Simulation summary

formula	case	method	remark	⁶⁹Ga isotropic hyperfine coupling constant [MHz]	⁶⁹Ga principal hyperfine coupling (smallest in magnitude) [MHz]	⁶⁹Ga hyperfine tensor eigenvalue of second-largest magnitude [MHz]	principal value of A(⁶⁹Ga) with the largest magnitude [MHz]
Ga$_{2}$O$_{3}$ in the amorphous state	Ga atom (neighbours O at 1.84, 1.86, 1.86, 1.94 and 2.10 Å; nearest metal Ga at 2.87 Å; 4.7 Å from the defect) at an O vacancy holding one H (charge 0; as H on metal; the missing O was bonded to 3 Ga; nearest metals Ga at 1.4 Å, Ga at 1.8 Å, Ga at 2.6 Å, Ga at 3.4 Å and Ga at 3.5 Å)	LAK on r²SCAN geometries	not checked against measurements; a learned potential made the glass; the isotropic part lacks core polarization; this form is never the stable one in HSE06	58.8	55.9	56.0	64.5
amorphous InGaZnO4 of low density (5.24 g/cm³)	Ga atom (neighbours O at 1.85, 1.87 and 1.89 Å; nearest metal Zn at 2.84 Å; 1.78 Å from the defect) with the most spin in its sphere at an O vacancy (charge +1; the missing O was bonded to 2 Ga and 1 Zn; nearest metals Zn at 1.8 Å, Ga at 1.8 Å, Ga at 2.8 Å, Ga at 3.7 Å and In at 3.9 Å)	HSE06 on r²SCAN geometries	not checked against measurements; a learned potential made the glass; this method's Ga and In couplings were 30 to 70% too small in two measured radicals; the isotropic part lacks core polarization; this form is never the stable one in HSE06	2164	2089	2089	2314
amorphous Ga-Zn-O with Ga:Zn = 5:1	Ga atom (neighbours O at 1.82, 1.87 and 1.89 Å; nearest metal Ga at 2.83 Å; 1.71 Å from the defect) with the most spin in its sphere at an O vacancy (charge +1; the missing O was bonded to 3 Ga and 1 Zn; nearest metals Ga at 1.7 Å, Ga at 2.1 Å, Ga at 2.1 Å, Zn at 2.7 Å and Ga at 3.5 Å)	LAK on r²SCAN geometries	not checked against measurements; a learned potential made the glass; the isotropic part lacks core polarization; this form is never the stable one in HSE06	1590	1517	1519	1734
amorphous 1:4:1 indium-gallium-zinc oxide	Ga atom (neighbours O at 1.81, 1.83 and 1.88 Å; nearest metal Zn at 2.96 Å; 2.09 Å from the defect) with the most spin in its sphere at interstitial H (charge 0; as a hydroxyl; nearest metals Ga at 2.1 Å, Ga at 2.4 Å, Zn at 2.4 Å, Ga at 2.6 Å and Ga at 3.3 Å)	HSE06 on r²SCAN geometries	not checked against measurements; a learned potential made the glass; it may ionize in a larger cell; this method's Ga and In couplings were 30 to 70% too small in two measured radicals; the isotropic part lacks core polarization; this form is never the stable one in HSE06	2160	2080	2083	2317